Within SOGGA11, ScTiAg4Al2 (P4/mmm) is found to have a calculated band gap of 0.00 eV.

Cd2Mg5S7 (R3m) was studied in r²SCAN, where its elastic Debye temperature equals 306.0 K.

Within MS2, Mg2ScZn (F-43m) is found to have a formation energy of -0.11 eV/atom.

Mg6NPBi2 (Fm-3m) was studied in DD-r2SCANH, where its calculated smallest direct gap equals 1.175 eV.

LiYSeTe (R3m) was studied in DD-RSH-CAM, where its calculated smallest direct gap equals 3.099 eV.

CdY3N (Pmmm) was studied in r²SCAN, where its density equals 5.742 g/cm³, its mean distance to the nearest neighbour equals 2.601 Å, its lattice constant a equals 3.516 Å, its lattice constant b equals 4.749 Å, its lattice constant c equals 6.809 Å and its mean distance from the Cd site to its 12 nearest neighbours equals 3.436 Å.

Rh4CuAl5 (P-6m2) was studied in optB86b-vdW, where its density of states within about 0.2 eV of the Fermi level equals 0.618 states/eV per atom.

double perovskite Ba2ScNbO6 (at 16 GPa) was studied in r²SCAN (remark: without LO-TO splitting), where its highest zone-center phonon equals 891 cm-1.

WRuAl (I4mm) was studied in LDA, where its volume equals 13.8 Å³/atom.

Within PET-OMat-S (machine-learned potential), Mg2CuGa3 (Pmm2) is found to have a lowest optical phonon at the zone centre (negative if imaginary) of 46.50 cm⁻¹.

KZn2AlS4 (I-42m) was studied in PBEsol, where its lowest optical phonon at the zone centre (negative if imaginary) equals 70.21 cm⁻¹, its mean electronic relative permittivity equals 5.441, its long-wavelength refractive index (mean over directions) equals 2.333 and its birefringence (extraordinary less ordinary index) equals -0.164.

Li3NbS3Te (R3m) (-1% biaxial strain parallel to (0001)) was studied in GLLB-SC, where its calculated band gap equals 3.60 eV.

Within RS-DDH, MgCd2BeS4 (Pm) is found to have a calculated smallest direct gap of 3.470 eV.

In5GaAs3P3 (P3m1) was studied in r2SCAN0, where its calculated band gap equals 1.58 eV.

CsKGeCl6 (F-43m) was studied in r2SCAN+D3(BJ)-ATM, where its electron effective mass equals 0.56 m_e.

MgAg2GeSSe3 (Cm) (on the lattice of MgAg2SiSSe3) was studied in LDA, where its calculated band gap equals 0.17 eV.

Within HSE06, K2CrOCl5 (Cm) (remark: without LO-TO splitting) is found to have a highest zone-center phonon of 969 cm-1.

ZnSc2ZrN4 (I-4) was studied in PBEsol, where its electron effective mass equals 4.28 m_e.

α-boron (R-3m) (at 5 GPa) was studied in PET-OMAD-S (machine-learned potential), where its bulk modulus equals 210 GPa. When B (phase not stated) at ambient pressure is measured, the bulk modulus is 178 GPa (measurement temperature between 1 and 300 K).

Within HSE06, Pb6HgSTe6 (R3m) is found to have a formation energy of -0.40 eV/atom.

α-tungsten(VI) oxide (P4/ncc) (uniaxial strain ε = +3% along [110]) was studied in HSE06, where its lowest optical phonon at the zone centre (negative if imaginary) equals -317.3 cm⁻¹.

Within r²SCAN, Mg2SnHg3Se3Te3 (Cm) is found to have a formation energy of -0.56 eV/atom.

Within LDA, Ba3Ga2O6 (I4/mmm) is found to have a hole mass (harmonic mean over directions) of 1.149 m_e, a shear modulus (Hill average) of 52.18 GPa, a Young's modulus (Hill average) of 136.7 GPa, an elastic constant C11 of 173.0 GPa and an elastic constant C12 of 128.2 GPa.

Ge3C (P3m1) was studied in PET-OMAD-S (machine-learned potential), where its formation energy equals 0.97 eV/atom.